Computed values

Q: What does r2SCAN with independent particles and HSE06's gap, at 589 nm give for Al15Ti8IrO40 [P1] (gap: HSE06, wavelength: 589, thickness: 500)?
A: The refractive index n at 589 nm (below the direct band gap) is 2.03 and the birefringence Δn at 589 nm for a photon energy below the direct gap is 0.149.

Task: estimate the r2SCAN+U with independent particles and HSE06's gap, at 589 nm result for LiBeVO4 [I-4] (gap: HSE06, wavelength: 589, thickness: 500).
Answer: refractive index n at 589 nm (below the direct band gap) 1.95 and birefringence Δn at 589 nm for a photon energy below the direct gap 0.050